formula  system  functional  remark  formation energy of the inserted nitrogen atom relative to N2 at 0 K, uncorrected [eV]  excess Bader electron count due to the defect, summed over the bottom electrode's own atoms  number of electrons accepted from the defect by the atoms of the top electrode itself, from Bader charge analysis  Bader charge of the added N [e]
a shorted capacitor of wurtzite Al0.67Sc0.33N (0001) between Pt(111) electrodes  8 cation planes thick, ordered alloy with zigzag chains of the rarer cation, fcc Pt strained to fit the film, abrupt single-domain model, polarized from bottom to top, with one added N atom in the layer of cation plane 3 from the bottom, one per 55 Å², neutral cell  r2SCAN+rVV10  not checked against measurements  3.05  -0.03  -0.04  -1.17